We ran r2SCAN+rVV10 on a surface N atom (bonded to H and 2 Si; 1.8 Å below the surface's top heavy atom; one of 5 alike) of amorphous Si3N4 with 4.3 F and 4.3 NH per nm² (remark: one small patch, and a learned potential made the glass; the surface is metastable, as it has a lower form) and found that its d_N-H is 1.01 angstrom, its min. N-Si bond distance is 1.69 angstrom and its max. N-Si bond distance is 1.71 angstrom.

We ran r2SCAN+rVV10 on an N atom (in C6H6N; bonded to H and C, and to Si of the surface) of the adsorbed product of the step OH* + aniline → NHPh* + H2O on α-cristobalite SiO2(101) slab with single (Q3) silanols at a coverage of 4.9 nm⁻² (surface coverage 0.61 nm⁻²) (remark: the product may have lower forms) and found that its d_N-H is 1.01 angstrom, its d_N-C is 1.39 angstrom, its N–Si(surf) bond length is 1.71 angstrom and its height z (z = 0 at the top heavy atom of the adsorbate-free surface) is 0.1 angstrom.